crystal & case & functional & remark & solute segregation energy at the fracture surface, lowest-energy site of both surfaces, relative to an interstitial site in bulk Cu (negative means attraction to the surface) [eV] \\
\hline
N-doped Σ7 (321)[-111] symmetric tilt grain boundary in fcc Cu & one solute atom per 0.96 nm² & r²SCAN & not checked against measurements & -1.08 \\